## shandite-type Pb2Rh3S2, +0.8% biaxial strain parallel to (0001)
r²SCAN results
atomic volume: 19.2 Å³/atom